We ran r2SCAN+U on VZn₂Rb₃F₉ in P3̄m1, no. 164 and found that its valence-band separation Ev1 − Ev2 within the VBM spin channel is 0.00 eV.
When Ba2CrTaSe6 in C2/m is calculated with r2SCAN+rVV10, the valence-band separation Ev1 − Ev2 within the VBM spin channel is 0.03 eV.